Simulation summary

Q: What does GGA-PBEsol give for the (101) surface of Bi2O2Se (I4/mmm) (3.7 Å film)?
A: The average nearest-neighbor distance is 2.283 Å, the slab thickness d between the centres of the outermost atoms is 1.977 Å and the shortest interatomic contact is 2.121 Å.

Q: What does HSE give for Nb2AgLiO6 (R3)?
A: The calculated Eg is 3.91 eV.